Calculated properties

At the r²SCAN level, Rb₄Be₃O₅ (C2/c, no. 15) shows an electron mass (at 8° from a) of 0.43 m_e, an electron mass (at 8° from the normal to the ab plane) of 0.47 m_e and an electron mass (along b) of 0.48 m_e.

At the r²SCAN+rVV10 level, Ba₄Hf₃S₁₀ (I4/mmm, no. 139) shows an electron mass (in the ab plane) of 0.19 m_e.